Calculated properties

Experiment gives BaO (NaCl type, Fm-3m) a smallest direct gap of 3.98 eV (single crystal, 2 K, direct gap at X point). At the HSE level, BaO in P6_3/mmc shows a theoretical least direct gap of 3.75 eV.